DFT results

Task: estimate the HSE06-D3//r2SCAN+rVV10 result for SiHCl3 adsorbed on Si(100)-(2×1), with one Cl on each dimer atom (coverage 0.85 per nm², intact) (remark: not checked against measurements).
Answer: E_ads (negative for stable adsorption) -0.33 eV

Q: What does r2SCAN+rVV10 give for CHF3 adsorbed on a free monolayer of WSe2 (coverage 0.66 per nm², intact) (remark: not checked against measurements)?
A: The E_ads (negative for stable adsorption) is -0.19 eV.

Task: estimate the optB88-vdW//rev-vdW-DF2 result for CH3C(O)CHCCH2 adsorbate on IrSi(011) with Si termination, indexed with axes b < a < c (remark: the same calculation in rev-vdW-DF2 missed its lab check).
Answer: adsorption energy (negative values indicate binding) -2.85 eV and formation energy relative to CH4(g), H2O(g) and H2(g) 4.29 eV

Q: What does HSE06-D3//r2SCAN+rVV10 give for F2 adsorbed on α-cristobalite SiO2(101) with 4.9 single silanols per nm² (coverage 0.61 per nm², intact) (remark: the same calculation in r2SCAN+rVV10 missed its lab check; at best metastable, as a reacted form is lower in r2SCAN+rVV10)?
A: The E_ads (negative for stable adsorption) is -0.07 eV.

Q: What does rev-vdW-DF2 give for O2 on CH2CHCH2-precovered Ir(111) (2.9 CH2CHCH2/nm²) (periodic surface cell of 1.03 square nanometres) (remark: this method missed its lab check on clean surfaces)?
A: The adsorption energy (negative values indicate binding) is -1.83 eV and the change in adsorption energy relative to the clean surface (positive = weaker binding) is -0.23 eV.

Q: What does r2SCAN+rVV10 give for SiMe4 adsorbed on amorphous Al2O3 with 7.2 OH per nm² (associative (non-dissociative) adsorption at 0.90 nm⁻²) (remark: not checked against measurements; one small patch, and a learned potential made the glass; the surface is metastable, as it has a lower form)?
A: The E_ads (negative for stable adsorption) is -0.56 eV.

Task: estimate the vdW-DF2 result for H2 on unpassivated, bare Ru(0001) (associative (non-dissociative) adsorption at 0.99 nm⁻²) (remark: the same calculation in r2SCAN+rVV10 missed its lab check; partly dissociated, with a bond stretched by over 18%; at best metastable, as a reacted form is lower in r2SCAN+rVV10).
Answer: E_ads (negative for stable adsorption) -0.17 eV

Q: What does optB88-vdW//rev-vdW-DF2 give for O-precovered Rh(111) (6.0 O per nm²) with adsorbed PF3 (periodic surface cell of 1.01 square nanometres) (remark: the same calculation in rev-vdW-DF2 missed its lab check on clean surfaces)?
A: The adsorption energy (negative values indicate binding) is -1.76 eV and the change in adsorption energy relative to the clean surface (positive = weaker binding) is 0.05 eV.

Q: What does RPBE//rev-vdW-DF2 give for cyclo-C(CH2CH3)CH2CH2CH2CH2CH_ads at the Mo(321) surface (remark: the same calculation in rev-vdW-DF2 missed its lab check)?
A: The adsorption energy (negative values indicate binding) is -0.35 eV and the formation energy with CH4(g) and H2(g) as reference states is 7.15 eV.

Task: estimate the ωB97M-V//r2SCAN+rVV10 result for AsH3/a-HfO2 with 6.7 surface OH groups per nm² (associative (non-dissociative) adsorption at 0.84 nm⁻²) (remark: not checked against measurements; one small patch, and a learned potential made the glass).
Answer: E_ads (negative for stable adsorption) -0.59 eV

Task: estimate the rev-vdW-DF2//r2SCAN+rVV10 result for TiCl4 over fluorinated rutile SnO2(110) bearing F at 4.7 nm⁻² in terminal and 4.7 nm⁻² in bridging sites (associative (non-dissociative) adsorption at 0.78 nm⁻²) (remark: not checked against measurements; the gap nearly closes, so it's sensitive to the cell and method; depends on the slab's thickness).
Answer: E_ads (negative for stable adsorption) -0.31 eV

Task: estimate the HSE06-D3//r2SCAN+rVV10 result for W(CO)6* on hexagonal La2O3(0001) hydroxylated to 10.0 OH per nm² (associative (non-dissociative) adsorption at 0.83 nm⁻²) (remark: not checked against measurements; one of several forms of this termination; the surface is metastable, as it has a lower form; a bond of the surface opens).
Answer: E_ads (negative for stable adsorption) -1.79 eV

Q: What does vdW-DF2 give for CO2 on clean RuAl(110) (associative (non-dissociative) adsorption at 1.00 nm⁻²) (remark: the same calculation in r2SCAN+rVV10 missed its lab check)?
A: The E_ads (negative for stable adsorption) is -0.12 eV.

Q: What does vdW-DF2 give for SO2 on clean TiN(100) (associative (non-dissociative) adsorption at 0.86 nm⁻²) (remark: the same calculation in r2SCAN+rVV10 missed its lab check)?
A: The E_ads (negative for stable adsorption) is -2.55 eV.

Task: estimate the rev-vdW-DF2//r2SCAN+rVV10 result for atomic Cl adsorbed on hydroxylated wurtzite ZnO(10-10), with 3.0 terminal OH, 3.0 bridging OH and 3.0 H2O per nm² (coverage 0.75 per nm²) (remark: not checked against measurements).
Answer: E_ads (negative for stable adsorption) -1.11 eV and adsorption energy relative to ½ Cl2 0.31 eV

Q: What does optB88-vdW//rev-vdW-DF2 give for AlH2(N(CH3)2) adsorbed on Al/Ir-terminated IrAl(110) (remark: the same calculation in rev-vdW-DF2 missed its lab check; a bond is so stretched that an adsorbate may be little more than its pieces)?
A: The adsorption energy (negative values indicate binding) is -3.47 eV and the ΔE_form (ref. Al(s), CH4(g), NH3(g), H2(g)) is -1.32 eV.

Task: estimate the rev-vdW-DF2//r2SCAN+rVV10 result for SiMe3(NHSiMe3) adsorbed on a free monolayer of MoS2, with one top S in 16 missing (associative (non-dissociative) adsorption at 0.72 nm⁻²) (remark: not checked against measurements).
Answer: E_ads (negative for stable adsorption) -0.61 eV

Task: estimate the HSE06-D3//r2SCAN+rVV10 result for AlMe2Cl adsorbed on 4H-SiC(0001), with one OH on each top Si atom (coverage 1.02 per nm², intact) (remark: not checked against measurements; an idealized termination; counts from the monomer, though the vapour can be largely dimers).
Answer: E_ads (negative for stable adsorption) -1.06 eV

Task: estimate the ωB97M-V//r2SCAN+rVV10 result for BMe3 adsorbed on hydroxylated monoclinic ZrO2(-111), with 4.5 bridging OH per nm² (associative (non-dissociative) adsorption at 0.75 nm⁻²) (remark: not checked against measurements; a bond of the surface opens).
Answer: E_ads (negative for stable adsorption) -1.17 eV

Q: What does r2SCAN+rVV10//rev-vdW-DF2 give for HCHO on Al/Rh-terminated RhAl(110) (remark: the same calculation in rev-vdW-DF2 missed its lab check)?
A: The adsorption energy (negative values indicate binding) is -1.41 eV and the formation energy relative to CH4(g), H2O(g) and H2(g) is 1.20 eV.

Q: What does HSE06-D3//r2SCAN+rVV10 give for N2H4 adsorbed on AlN(0001), with NH2 on three in four of the top Al atoms and NH3 on the rest (coverage 1.00 per nm², intact) (remark: not checked against measurements; the slab has an unscreened polarization field)?
A: The E_ads (negative for stable adsorption) is -0.37 eV.

Q: What does ωB97M-V//r2SCAN+rVV10 give for CHF3 adsorbed on fluorinated β-Ga2O3(010) with 2.9 terminal and 8.7 bridging F per nm² (associative (non-dissociative) adsorption at 0.73 nm⁻²) (remark: not checked against measurements; the surface is metastable, as it has a lower form)?
A: The E_ads (negative for stable adsorption) is -0.63 eV.

Task: estimate the RPBE//rev-vdW-DF2 result for BHCl2 on Cu(111) (remark: the same calculation in rev-vdW-DF2 missed its lab check).
Answer: adsorption energy (negative values indicate binding) 0.27 eV and formation energy relative to HCl(g), BH3(g) and H2(g) -1.35 eV

Task: estimate the RPBE-D3//r2SCAN+rVV10 result for Mo(NMe2)4 adsorbed on amorphous Si2N2O with 1.7 NH2, 3.4 OH and 3.4 NH per nm² (coverage 0.85 per nm², intact) (remark: not checked against measurements; one small patch, and a learned potential made the glass; the surface is metastable, as it has a lower form).
Answer: E_ads (negative for stable adsorption) -0.83 eV